[RPBE on rescaled PBEsol geometries] Co [Fm-3m, cubic], Ag impurity on the (111) surface, vicinal (332) face without reconstruction, 11.3 Å terraces separated by close-packed B ledges (triangular microfacets), one Ag solute per 7.3 Å of ledge, incorporated in place of an edge Co atom: magnetic moment of Ag = 0.0 μB